Computed values

Within r2SCAN, HfSn3O8 in P2/m is found to have a V/N of 12.2 A^3/atom.

Zr7WB16 in R-3m was studied in r2SCAN, where its volumetric mass density equals 6.80 g cm⁻³, its E_hull (compound itself excluded from the hull) equals 14 meV/atom, its cohesive energy equals 7.08 eV atom⁻¹ and its D(EF) equals 0.12 per eV per atom.

Na6AlB26N26H6(BH4)3 in P3 was studied in r2SCAN+rVV10, where its volumetric mass density equals 1.82 g cm⁻³, its E_hull (compound itself excluded from the hull) equals 52 meV/atom and its cohesive energy equals 5.50 eV atom⁻¹.

Within r2SCAN, TaReBe in Cmcm is found to have an E_form of -0.28 eV atom⁻¹.

Within r2SCAN+rVV10, Mg2SnSiAs4 in I-4 is found to have a computed band gap Eg of 1.58 eV.

Within r2SCANh, Ag24TaO4(PO4)7 in I23 is found to have a net spin moment of 0.00 μB/atom.

Within r2SCAN+rVV10, Mo17TcS36 in Amm2 is found to have a V/N of 18.1 A^3/atom.

Within r2SCAN+rVV10, chalcopyrite Ga0.5Al0.5N is found to have a K0 of 206 GPa.

Within r2SCAN, K3CuO2 in P41212 is found to have a K0 of 28 GPa.

Within r2SCAN, the (012) surface plane of SrIrIn4 in Pmma is found to have an E_vac − EF of 3.84 eV.

Within r2SCAN+rVV10, AlP in P4_2/mnm is found to have a shear modulus G of 31 GPa and a Young's modulus of 84 GPa.

Bi2HgO4 in C2/m was studied in r2SCAN+rVV10, where its E_form equals -1.04 eV atom⁻¹.

Within r2SCAN, Tl2HgSiS4 in I-42m is found to have an E_form of -0.56 eV atom⁻¹.

Within r2SCAN, Ni27Au14Ge10 in P-3 is found to have an E_form of -0.13 eV atom⁻¹.

Within r2SCAN, a neutral O vacancy in Ca4Ga2PaTaO12 in P-1 is found to have a ΔM_tot per vacancy of 0.00 μ_B.

Within r2SCAN, Mn2Ir3Pt2 in I4/mmm is found to have a volumetric mass density of 17.83 g cm⁻³, a cohesive energy of 5.95 eV atom⁻¹ and a D(EF) of 0.612 per eV per atom.

Within r2SCAN, Hf3Os2Sb2 in I4/mmm is found to have a V/N of 21.7 A^3/atom.

Within r2SCAN, LaBiMgTiO6 in R3 is found to have a volumetric mass density of 6.88 g cm⁻³, an E_hull (compound itself excluded from the hull) of 11 meV/atom and a cohesive energy of 5.87 eV atom⁻¹.

Within r2SCAN, the (100) surface plane of YB6 in Pm-3m is found to have an E_vac − EF of 4.51 eV. As measured, YB6 (Pm-3m) has a work function of 2.2 eV (apparent (Richardson) work function, thermionic emission).

The (21-3) surface plane of Ti5Ga2 in P2_1/m was studied in PBEsol, where its E_vac − EF equals 4.25 eV.

La4Si4O13 in P-1 was studied in r2SCAN, where its volumetric mass density equals 5.06 g cm⁻³, its E_hull (compound itself excluded from the hull) equals 47 meV/atom and its cohesive energy equals 6.78 eV atom⁻¹.

Within r2SCAN+rVV10, cubic CsSnCl3 in Pm-3m is found to have a net spin moment of 0.00 μB/atom.

The (010) surface plane of stibioclaudetite (SbAsO3) was studied in r2SCAN+rVV10, where its VBM depth below vacuum (semi-local functional) equals 5.87 eV and its E_vac − E_CBM (semilocal DFT) equals 2.10 eV.

Within r2SCAN, CaAgReO5 in P4/nmm is found to have a V/N of 16.1 A^3/atom.